DFT results

B1 indium arsenide | SCAN | mean density of states in a window of roughly ±0.4 eV centred on E<sub>F</sub>: 0.541 states/eV per atom
KNa<sub>2</sub>Au<sub>3</sub>AsP (R3m, No. 160) | PET-OMAD-S+D3(BJ) (machine-learned potential) | E<sub>f</sub>: -0.38 eV/atom
RaGaAs (P3m1, No. 156), (11-20) surface plane, slab thickness = 6.5 Å | SG4 | ionization energy: 2.86 eV
W2Mo3S9Se, sheet | DFT-HSE06 (remark: doubtful) | electron affinity χ: 3.88 eV
ordered MgS<sub>0.25</sub>Te<sub>0.75</sub> (Pmm2, No. 25), neutral S vacancy (VS), 32-atom supercell, referenced to the pure elements | r²SCAN+D3(BJ)-ATM (remark: doubtful: it includes the strain energy of another functional's geometry) | ΔE<sub>f</sub>: 4.97 eV
minium (red lead), Cr substitutional on Pb (CrPb) (6-fold site), on 1 of 12 sublattice sites | DD-RSH-CAM | computed energy gap between occupied and unoccupied states: 2.349 eV | net spin magnetization integrated over the cell: 2 Bohr magnetons | largest on-site spin moment: 1.936 Bohr magnetons
TeAsCl (P63mc) | r²SCAN+D3(BJ) | hole effective mass m<sub>h</sub>* harmonically averaged over directions: 0.748 mₑ
Ti<sub>6</sub>Sn<sub>2</sub>O (Fm-3m, No. 225), (111) surface plane, slab thickness = 14.3 Å | BEEF-vdW | work function Φ: 4.39 eV